First-principles data

crystal & case & method & remark & ¹¹⁵In quadrupolar coupling constant C_Q [MHz] & asymmetry η$_Q$ of the quadrupole coupling tensor \\
\hline
low-density amorphous InGaZnO$_4$ (4.75 g/cm³) & In atom (with a share of the trapped electrons; neighbours O at 2.11, 2.11 and 2.17 Å; nearest metal Ga at 2.68 Å; 1.59 Å from the defect) at an O vacancy (charge 0; the missing O was bonded to 1 In and 2 Ga; nearest metals In at 1.6 Å, Ga at 1.6 Å, Ga at 2.5 Å, Ga at 3.3 Å and Ga at 3.6 Å) & HSE06 on r²SCAN geometries & such values missed their lab check, which had only other elements; a learned potential made the glass; includes a lasting rearrangement of the glass & -282 & 0.49 \\